Simulation summary

amorphous SiO2 surface bearing 4.1 OH groups per nm², reaction O-H* + SiH(NMe2)3 → O-Si(NMe2)3* + H2 (SiH(NMe2)3 = tris(dimethylamino)silane), slab cell with a surface area of 1.45 nm² by r2SCAN+rVV10 (remark: one patch of a glass that a learned potential made; the slab has a lower form) → Si-O distance of the bond formed in the reaction, in the product geometry 1.70 Å, H-O distance of the bond formed in the reaction, in the product geometry 0.98 Å